With r²SCAN ΔSCF on r²SCAN+rVV10 geometries, we obtain for a surface Hf atom (bonded to 3 O and 4 F, and to O of the adsorbate; 2.1 Å below the adsorbate-free surface's top heavy atom) beside intact adsorbed HCOOH on monoclinic HfO₂(-111) fluorinated to 18.3 F atoms/nm² (coverage 0.76 per nm²) (remark: its lab check passed, but had no case like this; the surface is metastable, as it has a lower form; its calibration, in a metal, may not carry over; a bond of the surface opens; less sure for a transition metal in a compound) a binding energy Eb of the hafnium 4f7/2 level with respect to the vacuum level of the surface without adsorbates (calibrated to one measured line) of 24.88 eV.